Simulation summary

Formula  Space group  Theory  E$_{form}$ [eV/atom]  experiment
Y2Au3Si2  C2/m  DFT-r2SCAN  -0.71  -
NbO$_8$Sb$_3$  Pc, no. 7  DFT-r2SCAN  -1.90  -
Ba$_5$Ga$_6$  P6$_3$/mcm, no. 193  DFT-r2SCAN  -0.52  -
CeCs$_2$PaSe$_4$  P2/m, no. 10  r2SCAN+rVV10  -1.78  -
TaNbRuRh  I-4m2  DFT-r2SCAN  -0.35  -
HfK$_2$S$_4$Sn  P2/m, no. 10  r2SCAN+rVV10  -1.41  -
B$_2$BiHf$_3$  P6$_3$/mmc, no. 194  DFT-r2SCAN  -0.57  -
BiCdSb  P1, no. 1  r2SCAN+rVV10  0.06  -
Rh5IrB4  C2/m  DFT-r2SCAN  -0.33  -
La4Ag2O  I4/mmm  DFT-r2SCAN  -0.98  -
Hf$_2$KN$_3$  Cmcm, no. 63  DFT-r2SCAN  -1.46  -
Ba8Ag2Ga  C2/m  DFT-r2SCAN  -0.14  -
MgNbRu$_2$  P4/mmm, no. 123  DFT-r2SCAN  -0.26  -
CeI3O9  No. 14  DFT-r2SCAN  -1.04  CeI3O9 (phase not stated): formation enthalpy -332 kcal/mol, or -1.11 eV/atom (298 K)
BeN$_3$SrU  P2$_1$/m, no. 11  DFT-r2SCAN  -1.40  -
AsP$_2$Sc$_3$  Pnma, no. 62  DFT-r2SCAN  -1.65  -